Calculated properties

We ran RPBE//rev-vdW-DF2 on the Langmuir–Hinshelwood reaction AlI2* + Ti(N(CH3)2)2Cl2* → AlClI2* + Ti(N(CH3)2)2Cl* on the Al-terminated (110) facet of γ-phase TiAl (remark: this method puts whole depositions too far uphill) and found that its reaction energy at infinite separation of the adsorbed species is -0.03 eV.
When the reaction SiH3Me → SiH2Me* + H* (opening one of the surface's Si-O bonds; SiH3Me = methylsilane) on SiO2 (amorphous, dried, strained exposed Si, 1.4 free OH/nm²) (1.45 nm² periodic slab model) is calculated with HSE06-D3(BJ)//r2SCAN+rVV10 (remark: not checked against measurements; one patch of a glass that a learned potential made; the slab has a lower form), the ΔE, separated reactants → adsorbed products is -1.90 eV.
We ran RPBE//rev-vdW-DF2 on bond cleavage in Mo(NH3)Cl4* yielding Mo(NH3)Cl3* and Cl* on the Mo/N-terminated (001) facet of β-phase Mo2N (remark: this method puts whole depositions too far uphill) and found that its reaction energy at infinite separation of the adsorbed species is -0.06 eV.
We ran RPBE//rev-vdW-DF2 on the reaction CH2NH2* → CHNH2* + H* on Mo(110) (remark: not checked against measurements) and found that its reaction energy at infinite separation of the adsorbed species is -0.28 eV.
We ran r2SCAN+rVV10//rev-vdW-DF2 on the reaction Pt(cyclo[CH2CH2CHCHCH2CHCHCH])(CH3)2* → Pt(CH3)2* + cyclo[CH2CH2CHCHCH2CHCHCH]* on Si-terminated PtSi(011) (axes b < a < c) (remark: this method puts whole depositions too far uphill; a pose with a barely broken bond is lower; the surface itself rearranges) and found that its reaction energy at infinite separation of the adsorbed species is -1.10 eV.
When *CH3C(O)CHC(CH2)O → *CH2C(O)CHC(CH2)O + *H over Rh(111) is calculated with RPBE//rev-vdW-DF2 (remark: not checked against measurements), the reaction energy at infinite separation of the adsorbed species is -0.12 eV.
We ran rev-vdW-DF2 on the reaction Ir(Cp)* → Ir(cyclo[CCHCHCHCH])* + H* on Si-terminated IrSi(011) (axes b < a < c) (remark: this method puts whole depositions too far uphill) and found that its reaction energy at infinite separation of the adsorbed species is 0.48 eV.
When the reaction Hf(MeCp)2Me(OMe) → Hf(MeCp)2(OMe)* + Me* (Hf(MeCp)2Me(OMe) = methoxo(methyl)bis(methylcyclopentadienyl)hafnium) at a full inhibitor layer of bis(dimethylamino)dimethylsilane (bound by SiMe2(NMe2)2 → SiC6H17N2* + ½ H2; 1.9 per nm²) on clean (0001) facet of Ru (1.57 nm² periodic slab model) is calculated with r2SCAN+rVV10 (remark: not checked against measurements; a product has no bond to the surface, and might desorb; the inhibitors move aside, over an unknown barrier), the ΔE, separated reactants → adsorbed products is 0.21 eV.